First-principles data

Task: estimate the r2SCAN+U with independent particles and r2SCAN+U's gap, where absorption reaches 1 per μm result for triclinic MgV13O18 in P1 (gap: own, wavelength: 227, thickness: 500) (remark: by direct transitions alone, 0.02 eV above the indirect gap).
Answer: absorption onset (α = 1 μm⁻¹) 0.74 eV

Task: estimate the r²SCAN result for InAlO3 in R-3.
Answer: E_f -2.5 eV atom⁻¹

Q: What does r²SCAN give for Nb2InC MAX phase in P6_3/mmc?
A: The volumetric mass density is 8.20 g cm⁻³, the decomposition energy ΔE_d (compound minus competing phases) is -49 meV per atom, the energy of cohesion is 6.23 eV atom⁻¹ and the electronic DOS g(E_F) is 0.42 per eV per atom.
Experimentally, Nb2InC (P63/mmc) has a density of 8.3 g/cm³.

Task: estimate the G0W0 from r2SCAN (with r2SCAN's spin-orbit coupling added) result for tetragonal BaZrN2 in P4/nmm.
Answer: calculated spin-orbit-corrected G0W0 minimum direct gap 2.17 eV and calculated ΔE_g (direct minus fundamental, SOC-corrected G0W0) 0.00 eV

Q: What does HSEsol give for Cs2AgNbS4 in Fddd?
A: The ε(0) is 7.

Q: What does r²SCAN give for hexagonal BaC6 in P6_3/mmc?
A: The cell volume per atom is 12 Å³/atom.

Task: estimate the r2SCAN+rVV10 result for monoclinic ordered Ag2Te0.5Se2.5 in Pm.
Answer: B_0 58 GPa

Task: estimate the r²SCAN result for hexagonal Ti2SnN in P6_3/mmc.
Answer: cell volume per atom 14 Å³/atom

Q: What does r2SCANh give for orthorhombic LiCaSb in Pnma?
A: The E_f is -1.1 eV atom⁻¹.

Q: What does r2SCAN+U give for MnVSbO6 in P21/c?
A: The volumetric mass density is 5.38 g cm⁻³ and the decomposition energy ΔE_d (compound minus competing phases) is 44 meV per atom.

Q: What does r2SCAN+U give for wolframite-type NiWO4?
A: The Λ_50 (r2SCAN+U phonon BTE, 300 K) is 37.9 nm, the four-phonon contribution to the total scattering rate of heat-carrying phonons at room temperature (BTE, r2SCAN+U) is 3.6 % and the κ_L/κ_L,bulk for 50 nm grains at room temperature (r2SCAN+U) is 54.5 %.

Q: What does Boltzmann equation in the hybrid HSE06 give for Sr3InP3 in Pnma?
A: The relative coherence contribution to the lattice thermal conductivity at room temperature (BTE, HSE06) is 10.07 %, the ratio of largest to smallest principal lattice thermal conductivity at room temperature from the phonon Boltzmann equation at the HSE06 level is 2.36, the lowest directional lattice thermal conductivity at room temperature from the Boltzmann transport equation with HSE06 is 1.25 W/m-K, the average phonon linewidth-to-frequency ratio at room temperature from the Boltzmann transport equation with HSE06 is 1.90 % and the average lattice thermal conductivity at room temperature (HSE06) is 1.9 W/m-K.

Q: What does HSE06 give for tetragonal BaMnPF in P4/nmm?
A: The calculated bandgap energy is 1.9 eV.

Task: estimate the r²SCAN result for cubic La3InC in Pm-3m.
Answer: B_0 59 GPa

Q: What does r2SCAN, of the electrons alone, at long wavelengths give for tetragonal Ba2Ti3O8 in P4bm?
A: The birefringence is 0.057 and the optical refractive index is 1.887.

Task: estimate the r²SCAN result for the (100) surface of Zr3SiO8 in I-42m.
Answer: γ_surf 1.5 J m-2

Task: estimate the r2SCAN with the coupling to phonons result for tetragonal CaPd4P2 in P4_2/mnm.
Answer: electronic heat capacity coefficient calculated with r2SCAN, after any correction for spin-orbit interaction 12.88 mJ/(mol K²)

Task: estimate the G0W0 from r2SCAN, with spin-orbit coupling where it matters, averaged at 300 K, over all directions result for orthorhombic Na2GeO3 in P2_12_12_1.
Answer: G0W0 avg. electron mass m* 0.397 m_e

Q: What does r2SCAN+rVV10 give for hexagonal Zr6MnBi2 in P-62m?
A: The largest atom-resolved magnetic moment is 2.97 μB, the μ_0M is 0.00 T, the magnitude of the spin polarisation of the Fermi-level density of states is 0.00 % and the min(E_non-FM) − E_FM is -19 meV per magnetic atom.

Q: What does r²SCAN give for triclinic MnC6H2O4N2·2H2O in P-1?
A: The total magnetic moment per atom is 0.0 μ_B/atom.

Q: What does r²SCAN give for AcRh6Sn4 in P-6m2?
A: The cell volume per atom is 19 Å³/atom.

Task: estimate the r2SCAN+rVV10 result for PbSi3Te4 in R3m.
Answer: elastic shear modulus 18 GPa and Young modulus 46 GPa

Q: What does r²SCAN give for rhombohedral Hf6ON in R-3?
A: The total magnetic moment per atom is 0.0 μ_B/atom.

Task: estimate the optB86b-vdW result for tetragonal Y3Ge2 in P4/mbm.
Answer: decomposition energy ΔE_d (compound minus competing phases) 59 meV per atom and electronic DOS g(E_F) 0.91 per eV per atom